Calculated properties

| Compound | Symmetry | Case | Method | N(E) within ~0.4 eV of EF [states/eV per atom] |
|---|---|---|---|---|
| ordered Mg₁.₅Zn₀.₅In | P6̄2m | neutral H at an interstitial site, supercell of 36 atoms | DFT-PBE | 0.409 |